DFT results

Task: estimate the HSE06 hybrid DFT result for a nearest-neighbor O_N–Fe_Ga pair in alpha-GaN (charge 0, spin 2, about Cs symmetry, nucleus: Ga with 4 N at 1.91 to 1.97 Å, 3.18 Å from the atom with the most spin, mean of 2 alike).
Answer: ⁶⁹Ga quadrupole coupling constant -11.0 MHz, η 0.24, N↑ − N↓ in the atom's Voronoi cell 0.004 electrons, s contribution to the site's PAW-sphere spin magnetisation 0.001 electrons, p-orbital spin population in the atom's PAW sphere 0.002 electrons and integrated d spin density inside the atomic PAW sphere 0.001 electrons